{"compound": "V_C near the interface of SiO2 on the 4H polytype of SiC, (1-100) face", "system": "0.2 Å into the 4H-SiC from interface 1, at a site bonded to 1 O + 3 Si, Fermi level at the VBM of 4H-SiC, against graphite", "method": "hybrid DFT (HSE06)", "remark": "one site in one model; the defect moves or rebonds away from this site; its rebonding leaves an atom further out short of a bond; not converged with the cell's size; not checked against measurements", "formation energy (charge -2) [eV]": 5.55}